First-principles data

Al2Se2Te in I41md, -4.5% uniaxial strain along [100], other dimensions held by DFT-PBEsol -> energy relative to the unstrained cell 10.68 meV/atom, uniaxial stress, positive in tension -2.855 GPa
CdB2O4 in Cccm, uniaxially strained by -1.6% along [100] by r²SCAN+D3(BJ)-ATM -> energy relative to the unstrained cell 3.546 meV/atom, uniaxial stress, positive in tension -7.616 GPa
chalcopyrite CdSnSb2, +2.4% biaxial (100) strain at constant perpendicular cell length by DFT-r2SCAN -> energy relative to the unstrained cell 11.15 meV/atom, mean in-plane stress, positive in tension 2.010 GPa
K4H2ClBr in P2/m, biaxially strained by -3% in the (001) plane by DFT-PBEsol -> energy relative to the unstrained cell 4.308 meV/atom, mean in-plane stress, positive in tension -0.864 GPa
Zn2HfO4 in C2/m, biaxially strained by +0.5% in the (010) plane by MACE-MPA-0+D3(BJ) (machine-learned potential) -> energy relative to the unstrained cell 0.438 meV/atom, mean in-plane stress, positive in tension 1.099 GPa
Al5N2P2Sb in R3m, +2.25% uniaxial deformation along [11-20], cell otherwise fixed by DFT-r2SCAN -> energy relative to the unstrained cell 2.586 meV/atom, uniaxial stress, positive in tension 2.382 GPa
hexagonal InGaO3 in P63/mmc, +0.8% biaxial strain in the (11-20) plane by PET-OMat-S (machine-learned potential) -> energy relative to the unstrained cell 1.220 meV/atom, mean in-plane stress, positive in tension 2.020 GPa
Sc4PSe3 in Pm-3m, biaxially strained by -2% in the (111) plane by HSE03 -> energy relative to the unstrained cell 6.989 meV/atom, mean in-plane stress, positive in tension -2.881 GPa
ilmenite-type ZnSnO3, uniaxially strained by +1.2% along [0001] by DFT-r2SCAN -> energy relative to the unstrained cell 0.935 meV/atom, uniaxial stress, positive in tension 2.202 GPa
15R-ZnS, uniaxially strained by +1.2% along [11-20] by DFT-r2SCAN -> energy relative to the unstrained cell 0.833 meV/atom, uniaxial stress, positive in tension 1.133 GPa
InAl2P2As in I-4m2, biaxially strained by -4.5% in the (110) plane by WC -> energy relative to the unstrained cell 34.27 meV/atom, mean in-plane stress, positive in tension -5.548 GPa
CuAgZnGeS4 in I-4, applied [110]–[001] shear of +3.38% by PET-OMAD-S (machine-learned potential) -> energy relative to the unstrained cell 2.631 meV/atom, shear stress 1.271 GPa
ScNbMoGa in P4mm, +0.5% biaxial strain in the (110) plane by PET-OMat-S (machine-learned potential) -> energy relative to the unstrained cell 0.607 meV/atom, mean in-plane stress, positive in tension 1.056 GPa
TeSe2 in R-3m, uniaxially strained by +1.5% along [1-100] by PET-OMAD-S+D3(BJ) (machine-learned potential) -> energy relative to the unstrained cell 0.614 meV/atom, uniaxial stress, positive in tension 0.536 GPa
CdZn3Se4 in P-4m2, -1.5% biaxial strain in the (110) plane by DFT-r2SCAN -> energy relative to the unstrained cell 2.458 meV/atom, mean in-plane stress, positive in tension -1.104 GPa
HfMoGe in Pnma, uniaxially strained by +1.5% along [010] by SevenNet-l3i5 (machine-learned potential) -> energy relative to the unstrained cell 0.748 meV/atom, uniaxial stress, positive in tension 0.894 GPa
Rb3Al2GaBi3H3 in R3, uniaxially strained by +2% along [1-100] by DFT-r2SCAN -> energy relative to the unstrained cell 1.647 meV/atom, uniaxial stress, positive in tension 0.934 GPa
LaTaO4 in I41/a, biaxially strained by +2.4% in the (001) plane by SCAN+rVV10 -> energy relative to the unstrained cell 11.54 meV/atom, mean in-plane stress, positive in tension 5.529 GPa
1T-SnSe2 in P-3m1, +1.5% uniaxial strain along [11-20] by r²SCAN+rVV10 -> energy relative to the unstrained cell 1.753 meV/atom, uniaxial stress, positive in tension 1.408 GPa
Zn4S3Te in R3m, uniaxially strained by -1.5% along [0001] by DFT-r2SCAN -> energy relative to the unstrained cell 1.737 meV/atom, uniaxial stress, positive in tension -1.697 GPa
Cu3VS3Se in R3m, uniaxially strained by +1.5% along [11-20] by PET-OMat-S (machine-learned potential) -> energy relative to the unstrained cell 0.769 meV/atom, uniaxial stress, positive in tension 0.842 GPa
Cd3Zn3S2Se4 in P3m1, uniaxially strained by -0.8% along [1-100] by PET-OMat-S (machine-learned potential) -> energy relative to the unstrained cell 0.262 meV/atom, uniaxial stress, positive in tension -0.421 GPa
hexagonal-diamond Ge in P63/mmc, biaxially strained by -1.2% in the (11-20) plane by GFN1-xTB (tight binding) -> energy relative to the unstrained cell 2.728 meV/atom, mean in-plane stress, positive in tension -1.441 GPa
shirokshinite (KNaMg2Si4O10F2), uniaxially strained by -1.5% along [100] by DFT-r2SCAN -> energy relative to the unstrained cell 1.843 meV/atom, uniaxial stress, positive in tension -3.255 GPa